{"formula": "α-cristobalite SiO2(101) slab with 4.9 OCH3 per nm² on its surface", "case": "one impact of a neutral 25 eV Ar atom, incident along the normal, aimed at a point 0.1 Å from the highest Si atom, on a line that passes 1.24 Å from H 1.9 Å above the top and 1.33 Å from C 0.8 Å above the top, slab at 0 K", "xc": "r2SCAN+rVV10 on r2SCAN geometries", "remark": "not checked against measurements; one trajectory, not a mean", "net energy change of the relaxed slab plus any departed species at rest, relative to the pristine slab and the free projectile [eV]": 0.29}
{"formula": "(100)-oriented Ge slab with a 2×1 reconstruction and every dimer atom singly terminated by Cl", "case": "one impact of a neutral 25 eV Ar atom, incident along the normal, aimed at a point 0.1 Å from the highest atom, which is Cl, on a line that passes 0.10 Å from Cl 2.0 Å above the top and 0.69 Å from Ge at the top, slab at 0 K", "xc": "RPBE on r2SCAN geometries", "remark": "not checked against measurements; not converged with the k-mesh; one trajectory, not a mean", "net energy change of the relaxed slab plus any departed species at rest, relative to the pristine slab and the free projectile [eV]": 2.97}
{"formula": "reconstructed β-Si3N4(0001) surface, free of adsorbates", "case": "one impact of a neutral 5 eV O atom, incident along the normal, on a line that passes 1.78 Å from N 0.8 Å below the top and 0.46 Å from Si 1.9 Å below the top, slab at 0 K", "xc": "PBEsol on r2SCAN geometries", "remark": "not checked against measurements; one trajectory, not a mean", "net energy change after the O impact: relaxed slab with the O plus whatever left it at rest, minus pristine slab plus free O [eV]": -3.81}
{"formula": "pristine Ru(0001)", "case": "one impact of a neutral 75 eV Ar atom, incident along the normal, on a line that passes 0.77 Å from Ru at the top and 1.30 Å from Ru 2.0 Å below the top, slab at 0 K", "xc": "RPBE on r2SCAN geometries", "remark": "not checked against measurements; not converged with the k-mesh; one trajectory, not a mean", "net energy change of the relaxed slab plus any departed species at rest, relative to the pristine slab and the free projectile [eV]": 6.20}
{"formula": "fluorinated monoclinic HfO2(-111) surface with 18.3 F atoms per nm²", "case": "one impact of a neutral 5 eV O atom, incident along the normal, on a line that passes 1.14 Å from F 1.0 Å above the top and 1.30 Å from Hf 0.5 Å below the top, slab at 0 K", "xc": "RPBE on r2SCAN geometries", "remark": "not checked against measurements; one trajectory, not a mean", "net energy change after the O impact: relaxed slab with the O plus whatever left it at rest, minus pristine slab plus free O [eV]": -1.15}
{"formula": "bare amorphous Al2O3", "case": "one impact of a neutral 50 eV Ar atom, incident along the normal, aimed at a point 0.1 Å from the highest Al atom, on a line that passes 0.10 Å from Al 0.5 Å below the top and 1.69 Å from O at the top, slab at 0 K", "xc": "r²SCAN", "remark": "not checked against measurements; one trajectory, not a mean; a learned potential made the glass; too near zero to tell its sign", "net energy change of the relaxed slab plus any departed species at rest, relative to the pristine slab and the free projectile [eV]": 0.08}
{"formula": "clean Cu(111) dosed with 9.1 Cl atoms per nm²", "case": "one impact of a neutral 15 eV Ar atom, incident along the normal, on a line that passes 0.84 Å from Cl 1.6 Å above the top and 0.17 Å from Cu 0.4 Å below the top, slab at 0 K", "xc": "r2SCAN+rVV10 on r2SCAN geometries", "remark": "not checked against measurements; the adsorbed layer starts crowded, so much of this may come from its strain's release; a longer run might end differently; one trajectory, not a mean", "net energy change of the relaxed slab plus any departed species at rest, relative to the pristine slab and the free projectile [eV]": -2.10}
{"formula": "Si(100)-(2×1):Cl (one Cl per dimer atom) after exchange of 6.8 Cl per nm² for F", "case": "one impact of a neutral 25 eV Ar atom, incident along the normal, aimed at a point 0.1 Å from the highest Si atom, on a line that passes 0.59 Å from F 1.5 Å above the top and 0.10 Å from Si at the top, slab at 0 K", "xc": "PBEsol on r2SCAN geometries", "remark": "not checked against measurements; one trajectory, not a mean", "net energy change of the relaxed slab plus any departed species at rest, relative to the pristine slab and the free projectile [eV]": 2.93}